Formula & Space group & Theory & Result & experiment \\
\hline
wurtzite MgO & P6$_{3}$mc, No. 186 & r2SCAN & B/G ratio 2.53; longitudinal sound velocity 8.06 km/s; transverse elastic wave velocity v$_{t}$ 4.10 km/s; mean acoustic wave velocity 4.60 km/s; T$_{Debye}$ 601 K; glass limit of κ$_{lat}$ 1.7 W/(m·K) & MgO (Fm-3m): transverse speed of sound 6.04 km/s (isotropic average), Debye temperature 946 K (calorimetric, low-temperature limit); MgO (rock salt, Fm-3m): longitudinal speed of sound 9.696 km/s (293 K, Hill average of single-crystal constants, resonance) \\
Nb$_{9}$Ni$_{2}$S$_{6}$ & P$\bar{6}$2m, No. 189 & r2SCAN & maximum ρλ over the transport axes 126 ×10⁻¹⁶ Ω m² & - \\
Ag$_{2}$Mg$_{7}$ & P$\bar{3}$m1, No. 164 & r2SCAN & volume-specific absorption cross-section σ$_{abs}$/V of a small sphere in H₂O (400–700 nm) 6.8 μm²/μm³; volume-specific absorption cross-section σ$_{abs}$/V of a small sphere in H₂O (700–1350 nm) 1.9 μm²/μm³ & - \\
In$_{3}$RuY$_{2}$ & P6$_{3}$/mmc, No. 194 & r2SCAN & density of states at the Fermi level 0.51 per eV per atom & - \\
Nb$_{2}$TaW$_{2}$ & Cmcm, No. 63 & r2SCAN & unscreened Drude plasma frequency ħω_p 6.94 eV; minimum principal-axis bare plasma energy ħω_p,min 6.16 eV; lowest plasmon energy ħω_pl 14.48 eV; plasmonic quality factor −ε$_{1}$/ε$_{2}$ at 633 nm 0.15; α$_{s}$ (opaque sample) 34 %; daylight transmittance of a 10 nm film 21 % & - \\
Al$_{9}$Rh$_{2}$Y$_{3}$ & Immm, No. 71 & r2SCAN & calculated E$_{gap}$ 0.0 eV & - \\
BiF$_{5}$K$_{2}$ & Pnma, No. 62 & r2SCAN & volume per atom 17 Å³ per atom & - \\
Cl$_{6}$KPb$_{2}$ & P4$_{2}$/mnm, No. 136 & r2SCAN+rVV10 & principal component of the electric field gradient at the potassium site -0.54 ×10²¹ V/m²; η$_{Q}$(K) 0.83; K NQCC (absolute value) 0.785 MHz; highest ν$_{NQR}$(K) 0.436 MHz; principal component of the electric field gradient at the lead site 4.36 ×10²¹ V/m²; η$_{Q}$(Pb) 0.40 & - \\
As$_{3}$BaMo$_{3}$ & P6$_{3}$/m, No. 176 & r2SCAN & unscreened Drude plasma frequency ħω_p 1.76 eV; minimum principal-axis bare plasma energy ħω_p,min 1.26 eV; lowest plasmon energy ħω_pl 15.18 eV; α$_{s}$ (opaque sample) 58 %; daylight transmittance of a 10 nm film 22 %; width of the energy range where the principal components of Re ε differ in sign 0.00 eV & - \\
LaTiO2N & Imma & r2SCAN & principal component of the electric field gradient at the lanthanum site 13.7 ×10²¹ V/m²; η$_{Q}$(La) 0.44; La NQCC (absolute value) 68.3 MHz; highest ν$_{NQR}$(La) 14.4 MHz; principal component of the electric field gradient at the titanium site -5.30 ×10²¹ V/m²; η$_{Q}$(Ti) 0.20 & - \\
Ga$_{5}$Rh$_{6}$V & Cmmm, No. 65 & r2SCAN & maximum ρλ over the transport axes 24.2 ×10⁻¹⁶ Ω m² & - \\
RbLiSnSe3 & P21/m & r2SCAN+rVV10 & volume per atom 27 Å³ per atom & - \\
Au$_{2}$CaMg & R$\bar{3}$m, No. 166 & r2SCAN & average Bader volume of Ca 13.9 Å³; average Bader volume of Mg 7.2 Å³; average Bader volume of Au 33.6 Å³ & - \\
AgBaInTe$_{3}$ & P2$_{1}$/m, No. 11 & r2SCAN+rVV10 & compression modulus 35 GPa & - \\
Al$_{6}$Pd$_{5}$Rh & Cmmm, No. 65 & r2SCAN & width of the energy range where the principal components of Re ε differ in sign 0.00 eV; average interband contribution to Im(ε) in the 800–2500 nm range 12 & - \\
Ir$_{4}$Mg$_{3}$Ta & P4/mmm, No. 123 & r2SCAN & average Bader volume of Mg 4.8 Å³; average Bader volume of Ta 12.0 Å³; average Bader volume of Ir 23.4 Å³ & - \\
Ag$_{2}$BaF$_{8}$ & I422, No. 97 & r2SCAN & hole eff. mass (ab plane) 3.2 mₑ; m$_{h}$* along c 23 mₑ & - \\
C8H17BrN2 & P21 & r2SCAN+rVV10 & volume per atom 8 Å³ per atom & - \\
Br$_{5}$CdGeK & C2/c, No. 15 & r2SCAN+rVV10 & ΔH$_{f}$ -1.1 eV per atom & - \\
ordered Mg$_{0.5}$Cd$_{0.5}$S & I4$_{1}$/amd, No. 141 & r2SCAN shifted to the HSE06 gap & ordinary index n$_{o}$ at 589 nm (E ⊥ c) 2.62; refractive index at 589 nm for light polarized along c 2.54 & - \\
Pt$_{8}$Ta & I4/mmm, No. 139 & r2SCAN & imaginary dielectric function ε$_{2}$ (interband only) at 3 eV 22; imaginary dielectric function ε$_{2}$ (interband only) at 5 eV 6.9 & - \\
K2Eu(CO3)2 & R-3m & r2SCAN & m$_{e}$* (DOS) 0.45 mₑ; effective density of states in the conduction band at 300 K 7.5e+18 cm^-3; splitting between the lowest CB and the next like-spin CB 1.12 eV; energy separation to the opposite-spin conduction band minimum 0.28 eV; m$_{dh}$* 30 mₑ; VB effective density of states at 300 K 4.1e+21 cm^-3 & - \\
C$_{20}$H$_{40}$CuN$_{6}$O$_{6}$ & P$\bar{1}$, No. 2 & r2SCAN+rVV10 shifted to the HSE06 gap & zero-frequency electronic refractive index 1.62; ion-clamped dielectric constant 2.62; refractive index n (λ = 589 nm) 1.63; zero-frequency electronic birefringence Δn(0) 0.064; optical birefringence at 589 nm 0.068; Abbe coefficient 62 & - \\
CoFeGaIr & F$\bar{4}$3m, No. 216 & r2SCAN & volume-specific absorption cross-section σ$_{abs}$/V of a small sphere in H₂O (400–700 nm) 12 μm²/μm³; volume-specific absorption cross-section σ$_{abs}$/V of a small sphere in H₂O (700–1350 nm) 6.2 μm²/μm³ & - \\